First-principles data

r²SCAN+U gives the (110) surface of K<sub>5</sub>CuO<sub>2</sub>(O<sub>2</sub>) in No. 19 (remark: may be polar) a surface energy of 0.30 J/m2.

r²SCAN gives ZnInGaGeN<sub>4</sub> (102) in No. 82 a surface energy of 1.75 J/m2.

r²SCAN+rVV10 predicts that CsHg<sub>3</sub>Cd<sub>3</sub>GeAs<sub>3</sub>Se<sub>12</sub> (0001) in No. 146 (remark: perhaps lowered by a distortion) has a surface energy of 0.49 J/m2.

r²SCAN gives the (10-1) surface of NaMoO2 in P-1 a surface energy of 1.51 J/m2.

r²SCAN+rVV10 gives the (110) surface of Ga2SiPo in I-42d a surface energy of 0.75 J/m2.

r²SCAN+rVV10 predicts that the (112) surface of titanium tetrafluoride (TiF<sub>4</sub>) in No. 139 (remark: perhaps lowered by a distortion) has a surface energy of 0.26 J/m2.

r²SCAN+U gives Lu<sub>2</sub>Mn<sub>2</sub>O<sub>7</sub> (111) in No. 227 (remark: may be polar) a surface energy of 1.58 J/m2.

r²SCAN+rVV10 gives the (321) surface of trifluorosulfonium tetrafluoroborate ((SF<sub>3</sub>)(BF<sub>4</sub>)) in No. 121 a surface energy of 0.06 J/m2.